Calculated properties

According to r2SCAN meta-GGA, BaCaTi2O6 (space group P4mm) (remark: doubtful: it relaxed to a cell whose proportions differ from the given one's by over 8%) has a volume of 12 Å³/atom.
According to PET-OMat-S (machine-learned potential), ZrNbCN (space group P4/mmm) (+3.6% biaxial strain in the (001) plane) has a volume of 12 Å³/atom.
At the DFT (PBE) level, In3ScO6 (space group R3) (-3% biaxial strain in the (0001) plane) shows a volume of 13 Å³/atom.
At the Tersoff (force field) level, Ge3Si5 (space group P3m1) shows a volume of 21 Å³/atom.